DD-r2SCAN gives Nb on Hf's site next to Si on Hf's site in monoclinic HfO2 (space group P21/c) (net spin 2 μB at charge -1 and 1 μB at charge -2, in a metastable form at charge -2) (remark: the host also self-traps holes; such values missed their lab check) a photoluminescence linewidth at 0 K for recombination of a valence-band hole with the defect in charge state -2 of 0.50 eV.
HISS predicts that vanadium replacing silicon adjacent to hydrogen at an interstitial site in 4H-silicon carbide (Si_k site, net magnetic moment 0 μB when the charge is +2 and 1 μB when it is +1) (remark: such values missed their lab check) has a full width at half maximum of the emission band at 0 K for electron capture at charge +2 of 0.40 eV.
r2SCAN predicts that C on O's site in hexagonal La2O3 (space group P-3m1) (net spin 1 μB at charge -1 and 0 μB at charge -2) (remark: such values missed their lab check) has a full width at half maximum of the emission band at 0 K for electron capture at charge -1 of 0.40 eV.
HSE06 gives Hf on Al's site next to interstitial H in α-Al2O3 (space group R-3c) (net spin 1 μB at charge -1 and 0 μB at charge -2, in a metastable form at charge -1) (remark: such values missed their lab check) a photoluminescence linewidth at 0 K for recombination of a valence-band hole with the defect in charge state -2 of 0.63 eV.
HSE06 predicts that indium at a substitutional site adjacent to sulfur at a substitutional site in silicon (total magnetization (μB): 0 for q = +1, 1 for q = 0) (remark: such values missed their lab check) has a full width at half maximum of the emission band at 0 K for electron capture at charge +1 of 0.06 eV and a photoluminescence linewidth at 0 K for recombination of a valence-band hole with the defect in charge state 0 of 0.07 eV.
HISS predicts that a missing boron atom in zinc-blende boron nitride (total magnetization (μB): 1 for q = -2, 0 for q = -3) (remark: such values missed their lab check) has a full width at half maximum of the emission band at 0 K for electron capture at charge -2 of 0.71 eV and a photoluminescence linewidth at 0 K for recombination of a valence-band hole with the defect in charge state -3 of 0.65 eV.
HISS gives W on Al's site in wurtzite AlN (space group P63mc) (net spin 0 μB at charge +3 and 1 μB at charge +2) (remark: such values missed their lab check) a full width at half maximum of the emission band at 0 K for electron capture at charge +3 of 0.55 eV and a photoluminescence linewidth at 0 K for recombination of a valence-band hole with the defect in charge state +2 of 0.56 eV.
HISS gives germanium replacing hafnium in HZO (space group Pc, No. 7) (total magnetization (μB): 0 for q = 0, 1 for q = -1) (remark: one charge is never the lowest (negative U); one vibration describes it poorly; the host also self-traps holes; such values missed their lab check) a photoluminescence linewidth at 0 K for recombination of a valence-band hole with the defect in charge state -1 of 0.48 eV.
HSE06 gives antimony replacing indium in indium phosphide (total magnetization (μB): 1 for q = +1, 0 for q = 0) (remark: such values missed their lab check) a photoluminescence linewidth at 0 K for recombination of a valence-band hole with the defect in charge state 0 of 0.16 eV.